Simulation summary

FeIr3 in C2/m / r²SCAN / plasma frequency: 4.87 eV / rms band velocity at the Fermi level: 4.32 ×10⁵ m/s / resistivity–mean free path product (ρλ): 10.2 ×10⁻¹⁶ Ω m² / smallest principal plasma frequency: 3.01 eV / largest intraband plasma frequency: 6.70 eV / ρλ product along the best axis: 6.00 ×10⁻¹⁶ Ω m²
InSrKAs2 in C2/m, #12 / r2SCAN with spin–orbit coupling / r²SCAN energy gap with spin-orbit interaction: 0.49 eV
Ag4Au8In in Pmm2 / r²SCAN / real permittivity ε′ at 633 nm: -16 / ε2 at 633 nm: 5.5
Zr2HfN4 in Cmcm, #63 / r2SCAN shifted to the HSE06 gap / index of refraction along a at a wavelength of 589 nm: 3.69 / refractive index along the b axis at 589 nm: 3.16 / n (E ∥ c, λ = 589 nm): 3.16